DFT results

At the LAK on r2SCAN geometries level, a Ga atom (bonded to 4 O; 3.84 Å from the defect) at an O vacancy (charge 0; the missing O was bonded to 3 Ga; nearest metals Ga at 1.5 Å, Ga at 1.5 Å, Ga at 3.4 Å, Ga at 3.7 Å and Ga at 3.7 Å) in amorphous In-Ga oxide (In:Ga = 1:5) (remark: such values missed their lab check; a learned potential made the glass; includes a lasting rearrangement of the glass) shows a ⁷¹Ga quadrupole coupling C_Q (eQV_zz/h) of 21.3 MHz.

According to LAK on r2SCAN geometries, a Ga atom (bonded to 4 O; 3.70 Å from the defect) at interstitial H (charge -1; as H on metal; nearest metals Zn at 1.6 Å, Zn at 1.7 Å, Ga at 3.2 Å, Ga at 3.2 Å and Ga at 3.5 Å) in amorphous gallium-zinc oxide (1:1 Ga:Zn) (remark: such values missed their lab check; a learned potential made the glass; usually not the lowest form at this charge; includes a lasting rearrangement of the glass) has a ⁷¹Ga quadrupole coupling C_Q (eQV_zz/h) of 5.8 MHz.